Computed values

LC-ωPBE run on threefold-coordinated Ga atom with one dangling bond and three N neighbours, near the interface between Si3N4 and the polar faces of Al0.25Ga0.75N, 0.6 Å into the Al0.25Ga0.75N from interface 1, the metal face, (0001), of Al0.25Ga0.75N against Si3N4, total charge 0, reaction: Ga• + HF → Ga-F + H (remark: one path at one site in one model; a carrier stays in the bands, so the reacting atoms have another charge; not checked against measurements) finished: reaction energy from separated reactants to separated products = -0.44 eV